* monoclinic ZrO2 (P21/c), Pb on the Zr site (PbZr), charge +1, spin 1/2, about C1 symmetry, nucleus: O with 3 Zr at 2.06 to 2.14 Å, 4.94 Å from the atom with the most spin: PBEsol on HSE06 geometries ¹⁷O isotropic hyperfine coupling constant -2.79 MHz, axial component of the ¹⁷O hyperfine tensor, (A∥ − A_iso)/2 -7.29 MHz, ¹⁷O quadrupole coupling constant 0.88 MHz, spin density integrated over the atom's Voronoi cell 0.047 electrons